Simulation summary

compound, symmetry, system, functional, remark, result
amorphous Al2O3 on β-Ga2O3(-201), -, Al atom (bonded to 3 O at 1.75 to 1.77 Å and 1 H at 1.75 Å; bonded to the added H; 0.5 Å into the amorphous Al2O3 from the interface) at an O vacancy with added H (charge +1; 0.9 Å into the amorphous Al2O3 from the interface) in a stack, PBEsol ΔSCF on HSE06 geometries, atoms' shifts narrowly missed their lab check; one small model of the interface; the glass has partly ordered; the frozen core made Al's shifts 12% off in test molecules, change in the same atom's Al 2p binding energy on introducing the defect 0.59 eV; contribution of initial-state effects to the aluminum 2p XPS shift compared with the same atom without the defect 0.80 eV; final-state relaxation contribution to the Al 2p BE shift vs. the same atom with no defect -0.21 eV
bilayer of a-Al₂O₃ on top of a-InGaZn₄O₇, -, Al atom (bonded to 4 O at 1.82 to 2.09 Å and 1 Zn at 2.77 Å; 1.9 Å from the defect's centre; 0.1 Å into the amorphous InGaZn4O7 from the interface) at an O vacancy (charge 0; 0.1 Å into the amorphous Al2O3 from the interface) in a stack, r²SCAN ΔSCF on HSE06 geometries, atoms' shifts narrowly missed their lab check; one small model of the interface; includes a wider rearrangement of the stack; the frozen core made Al's shifts 12% off in test molecules; includes this model's interface dipole, Al 2p chemical shift from the average binding energy in the bulk-like region of the amorphous Al₂O₃ in the absence of the defect -0.35 eV
rhombohedral LaAlO3, R-3c, "Sb on Al's site, charge +2, atom: Al with 6 O at 1.87 to 1.93 Å, 3.8 Å from the defect", r²SCAN ΔSCF, "such values missed their lab check, which had only other elements", Al 2p core-electron binding energy shift (ΔCEBE) relative to the pristine lattice 0.31 eV; initial-state term of ΔE_B(Al 2p) (defective minus perfect crystal) 0.31 eV; core-hole screening component of the aluminum 2p XPS chemical shift vs. the defect-free crystal 0.00 eV
wurtzite aluminum nitride, No. 186, "complex of a Sc substitutional on Al and a N vacancy, charge +3, atom: Al with 4 N at 1.82 to 2.14 Å and 3 Al at 2.61 to 2.62 Å, 2.7 Å from the defect", r²SCAN ΔSCF, "such values missed their lab check, which had only other elements", Al 2p core-electron binding energy shift (ΔCEBE) relative to the pristine lattice 1.73 eV; initial-state term of ΔE_B(Al 2p) (defective minus perfect crystal) 1.75 eV; core-hole screening component of the aluminum 2p XPS chemical shift vs. the defect-free crystal -0.02 eV
α-aluminum oxide, -, "complex of a N substitutional on O and an Y substitutional on Al, charge +1, atom: Al with 5 O at 1.79 to 2.05 Å and 1 N at 1.89 Å, 1.9 Å from the defect", PBEsol ΔSCF on r²SCAN geometries, "such values missed their lab check, which had only other elements", Al 2p core-electron binding energy shift (ΔCEBE) relative to the pristine lattice 0.38 eV
bilayer of a-HfO₂ on top of a-Al₂O₃, -, Al atom (bonded to 5 O at 1.74 to 2.03 Å; 3.1 Å from the defect's centre; 0.9 Å into the amorphous Al2O3 from the interface) at an O vacancy with added H (charge +1; 0.5 Å into the amorphous HfO2 from the interface) in a stack, HSE06 ΔSCF, atoms' shifts narrowly missed their lab check; one small model of the interface; includes a wider rearrangement of the stack; atoms move off their sites; the frozen core made Al's shifts 12% off in test molecules, Al 2p chemical shift from the average binding energy in the bulk-like region of the amorphous Al₂O₃ in the absence of the defect -0.23 eV
cubic aluminum arsenide, -, "complex of a Be substitutional on Al and an As vacancy, charge +2, atom: Al with 3 As at 2.39 Å, 3.0 Å from the defect", PBEsol ΔSCF on r²SCAN geometries, "such values missed their lab check, which had only other elements; one k-point can split like atoms by about 0.3 eV", Al 2p core-electron binding energy shift (ΔCEBE) relative to the pristine lattice 1.06 eV
Al2O3 on Al0.25Ga0.75N(0001), -, Al atom (bonded to 4 O at 1.79 to 1.94 Å and 1 Al at 2.46 Å; 1.5 Å from the defect's centre; 2.4 Å into the amorphous Al2O3 from the interface at the Ga face (0001) of Al0.25Ga0.75N) at an O vacancy (charge 0; 2.7 Å into the amorphous Al2O3 from the interface at the Ga face (0001) of Al0.25Ga0.75N) in a stack, r²SCAN ΔSCF on HSE06 geometries, atoms' shifts narrowly missed their lab check; one small model of the interface; the glass has partly ordered; atoms move off their sites; the frozen core made Al's shifts 12% off in test molecules, change in the same atom's Al 2p binding energy on introducing the defect -0.77 eV
beta-gallium(III) oxide, -, "complex of an Al substitutional on Ga and an In substitutional on Ga, charge 0, on the Ga site with 6 O at 1.94 to 2.07 Å, atom: Al with 6 O at 1.86 to 2.00 Å, part of the defect", r²SCAN ΔSCF, "such values missed their lab check, which had only other elements", "Al 2p binding energy minus that of aluminum substituting for gallium in charge state 0 -0.05 eV; initial-state term of ΔE_B(Al 2p) (reference: Al on the Ga site, defect charge 0) -0.05 eV; final-state component of the Al 2p CLS (vs. Al_Ga with q = 0) 0.00 eV"
pseudomorphic Al0.25Ga0.75N on GaN(0001), -, Al atom (bonded to 3 N at 1.87 to 1.91 Å; 1.9 Å from the defect's centre; 1.0 Å into the Al0.25Ga0.75N from the interface at the N face (000-1) of GaN) at an N vacancy (charge 0; spin moment 1 μB; 1.6 Å into the Al0.25Ga0.75N from the interface at the N face (000-1) of GaN) in a stack, PBEsol ΔSCF on HSE06 geometries, "atoms' shifts narrowly missed their lab check; one small model of the interface; the alloy is an ordered stand-in; the mean of any spin-split line; includes a move of the unpaired electrons, which photoemission may not show; the frozen core made Al's shifts 12% off in test molecules", Al 2p core-level shift relative to the mean binding energy inside defect-free Al₀.₂₅Ga₀.₇₅N 0.01 eV
monoclinic ZrO2, P21/c, "Al on Zr's site next to C on O's site, charge +1, on the O site with 3 Zr at 2.05 to 2.16 Å, atom: Al with 4 O at 1.83 to 1.94 Å and 1 C at 1.92 Å, part of the defect", HSE06 ΔSCF on r²SCAN geometries, "such values missed their lab check, which had only other elements", Al 2p binding energy minus that of aluminum substituting for zirconium in charge state -1 -1.00 eV
SiO₂/Al₀.₂₅Ga₀.₇₅N stack with interfaces on the polar Al₀.₂₅Ga₀.₇₅N faces, -, Al atom (bonded to 1 O at 1.80 Å and 3 N at 1.85 to 1.88 Å; bonded to the added O; 1.5 Å into the Al0.25Ga0.75N from the interface at the N face (000-1) of Al0.25Ga0.75N) at an N dangling bond (backed by two Ga and one Al) with O in place of the N (charge 0; 1.1 Å into the Al0.25Ga0.75N from the interface at the N face (000-1) of Al0.25Ga0.75N) in a stack, r²SCAN ΔSCF on HSE06 geometries, atoms' shifts narrowly missed their lab check; one small model of the interface; the frozen core made Al's shifts 12% off in test molecules, change in the same atom's Al 2p binding energy on introducing the defect 0.22 eV